According to DFT-r2SCAN, tetragonal intermetallic Lu₅Ni₂Sn (I4/mcm) (treated as non-magnetic) has a formation enthalpy of -0.47 eV per atom.
According to DFT-r2SCAN, rhombohedral intermetallic La₂Zn₁₅Al₂ (R3̄m) has a formation enthalpy of -0.30 eV per atom.
At the DFT-HSE06 level, CaSnO3 (R-3) shows a formation enthalpy of -2.30 eV per atom.
According to DFT-r2SCAN, In7Pb2 (P-31m) has a formation enthalpy of 0.01 eV per atom.
According to DFT-r2SCAN, orthorhombic scandium tin antimonide Sc₂SnSb (Cmcm) has a formation enthalpy of -0.89 eV per atom.
According to DFT-r2SCAN, orthorhombic barium nickel oxide Ba₃NiO₄ (Pbam) has a formation enthalpy of -2.23 eV per atom.
According to DFT-r2SCAN, orthorhombic holmium ruthenium carbide Ho₃RuC₄ (Immm) has a formation enthalpy of -0.46 eV per atom.
At the DFT-r2SCAN level, hexagonal barium gold antimonide BaAuSb (P6₃/mmc) shows a formation enthalpy of -1.08 eV per atom.
According to r2SCANh, Y2O2(O2) (C2/m) has a formation enthalpy of -3.24 eV per atom.
According to r2SCAN+U, Al3CrO6 (R3) has a formation enthalpy of -3.13 eV per atom.
At the r2SCAN+U level, tetragonal barium chromium oxide Ba₃CrO₅ (I4/mcm) shows a formation enthalpy of -2.80 eV per atom.
According to DFT-r2SCAN, tetragonal tantalum iron germanide Ta₄FeGe (P4/nbm) (treated as non-magnetic) has a formation enthalpy of -0.22 eV per atom.
According to DFT-r2SCAN, CaNi2Cu3 (Cmmm) has a formation enthalpy of -0.11 eV per atom.
At the DFT-r2SCAN level, Ge7Si25 (P1) shows a formation enthalpy of 0.01 eV per atom.
At the DFT-r2SCAN level, Y2Ti2Co15 (R-3m) shows a formation enthalpy of -0.12 eV per atom.
At the DFT-r2SCAN level, wolframite indium tantalate (P2/c) shows a formation enthalpy of -2.64 eV per atom.
At the DFT-r2SCAN level, tetragonal intermetallic YIr₂Ga₂ (P4/nmm) shows a formation enthalpy of -0.81 eV per atom.
According to DFT-r2SCAN, rhombohedral intermetallic LuCu₄Be (R3m) has a formation enthalpy of -0.20 eV per atom.
At the r2SCAN+rVV10 level, orthorhombic Zr₃GeSi (Cmmm) shows a formation enthalpy of -0.93 eV per atom.
According to DFT-r2SCAN, cubic intermetallic Ti₆InBi (Pm3̄) has a formation enthalpy of -0.19 eV per atom.
According to DFT-r2SCAN, Nb5W3 (P4/mmm) has a formation enthalpy of -0.03 eV per atom.
According to DFT-r2SCAN, AgPbSbS3 (P21/c) has a formation enthalpy of -0.39 eV per atom.
In experiments on Mn3Al2Si3O12 (Ia-3d), the formation enthalpy is -5686.9 kJ/mol (spessartine, 298 K). According to r2SCAN+U, cubic Mn₃Al₂Si₃O₁₂ (Ia3̄d) has a formation enthalpy of -2.90 eV per atom.
At the DFT-HSE06 level, orthorhombic barium tungsten nitride Ba₃WN₄ (Pbca) shows a formation enthalpy of -0.95 eV per atom.